Formula  Case  Theory  Remark  Bader atomic charge q(C) in the electronic ground state [e]  Bader charge of C with the core hole (hole charge included) [e]  Increase in the adsorbate's Bader electron population with the core hole (an overestimate of the charge transfer)  Spread of the C 1s initial-state shifts across like atoms (highest minus lowest) [eV]
hydroxylated α-cristobalite SiO2(101) (single silanols, 4.9 OH/nm²)  C atom (in C12H31MoN4; bonded to 3 H and N; one of 4 alike) of the adsorbed product of the step O-H* + Mo(NtBu)2(NMe2)2 → O-Mo(NtBu)(NHtBu)(NMe2)2*, coverage 0.61 × 10¹⁴ cm⁻²  r2SCAN on r2SCAN+rVV10 geometries  the product may have lower forms  0.43  -0.74  0.06  0.46